Compound & Space group & Functional & Remark & Result \\
\hline
Bi2SrF8 & C2/m, no. 12 & r2SCAN & elastically unstable & C11 156 GPa; C12 51.0 GPa; C13 34.0 GPa; C22 155 GPa; C23 50.9 GPa; C33 128 GPa \\
AuSn3As2 & Immm & r2SCAN & - & C11 104 GPa; C12 30.5 GPa; C13 68.3 GPa; C22 150 GPa; C23 36.8 GPa; C33 117 GPa \\
In2Ni3Mg2 & R3m, no. 160 & r2SCAN & - & C11 171 GPa; C12 76.0 GPa; C13 55.6 GPa; C33 167 GPa; C44 52.8 GPa; C14 -5.7 GPa \\
ScMgAgAl & F-43m & r2SCAN & - & C11 95.7 GPa; C12 65.6 GPa; C44 65.7 GPa \\
BiCu4Ba2Sb3 & P-4m2, no. 115 & r2SCAN & - & C11 89.9 GPa; C12 50.4 GPa; C13 45.0 GPa; C33 94.6 GPa; C44 33.8 GPa; C66 33.4 GPa \\
Mg2Ca3Sb4 & C2/m, no. 12 & r2SCAN+rVV10 & - & C46 7.5 GPa \\
Pt7Mg4Si6 & Im-3m, no. 229 & r2SCAN & - & C11 275 GPa; C12 104 GPa; C44 88.0 GPa \\
TiNiLa2O6 & P21/c, no. 14 & r2SCAN+U & - & C11 294 GPa; C12 124 GPa; C13 129 GPa; C22 233 GPa; C23 105 GPa; C33 280 GPa \\
CaPO3F·2H2O & P-1 & r2SCAN+rVV10 & - & C44 11.7 GPa; C55 26.7 GPa; C66 24.9 GPa; C14 -4.8 GPa; C15 -4.7 GPa; C16 13.2 GPa \\
RbSm3F10 & Fm-3m & r2SCAN & - & C11 140 GPa; C12 64.4 GPa; C44 45.5 GPa \\
Hf4SbAs2P & P-6m2 & r2SCAN & - & C11 189 GPa; C12 90.7 GPa; C13 103 GPa; C33 216 GPa; C44 119 GPa \\
Mn5As & Cmmm, no. 65 & r2SCAN & - & C11 141 GPa; C12 48.3 GPa; C13 60.3 GPa; C22 104 GPa; C23 50.8 GPa; C33 129 GPa \\